- quartz (silica) in P3$_{2}$21, #154, B$_{Si}$-Ge$_{Si}$ associate, overall spin moment 1 μB when the defect charge is 0, 0 μB when it is -1: r2SCAN (remark: such values missed their lab check) effective phonon energy (charge 0, along the 0/-1 configuration coordinate) 25 meV, relaxation energy (charge -1, from the geometry of charge 0) 2.19 eV, Huang Rhys factor (charge -1, from the geometry of charge 0) 34, effective phonon energy (charge -1, along the 0/-1 configuration coordinate) 59 meV, emission width at 0 K (electron capture at charge 0) 0.60 eV
- gallium arsenide, C$_{As}$-Va$_{As}$ associate, overall spin moment 1 μB when the defect charge is +1, 0 μB when it is 0: DD-r²SCAN (remark: one charge is never the lowest (negative U); one vibration describes it poorly; such values missed their lab check) effective phonon energy (charge +1, along the +1/0 configuration coordinate) 9 meV, Huang Rhys factor (charge 0, from the geometry of charge +1) 54, effective phonon energy (charge 0, along the +1/0 configuration coordinate) 12 meV, emission width at 0 K (electron capture at charge +1) 0.13 eV
- monoclinic zirconia in P2$_{1}$/c, #14, Fe$_{Zr}$ center, overall spin moment 6 μB when the defect charge is +2, 5 μB when it is +1: r2SCAN (remark: the spin is unsure; one charge would lose its carrier to a band; such values missed their lab check) effective phonon energy (charge +2, along the +2/+1 configuration coordinate) 30 meV, relaxation energy (charge +1, from the geometry of charge +2) 0.78 eV, Huang Rhys factor (charge +1, from the geometry of charge +2) 17, effective phonon energy (charge +1, along the +2/+1 configuration coordinate) 37 meV, emission width at 0 K (electron capture at charge +2) 0.43 eV